monoclinic hafnium oxide, defect pair of Sn substituting for Hf and N at an interstitial site, charge +2, spin 1/2, about C1 symmetry, nucleus: Hf with 7 O at 2.02 to 2.26 Å and 1 N at 2.94 Å, 2.94 Å from the atom with the most spin | HSE06 (remark: the isotropic part lacks core polarization) | A_iso(¹⁷⁷Hf): 22.3 MHz | ¹⁷⁷Hf dipolar HFC A_dip (A∥ = A_iso + 2A_dip): 1.46 MHz